H2 adsorbed on Ru(10-15) precovered with 3.0 tmm per nm² (1.35 nm² cell, tmm: trimethylenemethane) was studied in rev-vdW-DF2 (remark: this method missed its lab check on clean surfaces; it may split as it lands; the search may have missed a lower arrangement of the layer), where its change in adsorption energy relative to the clean surface (positive = weaker binding) equals 0.28 eV.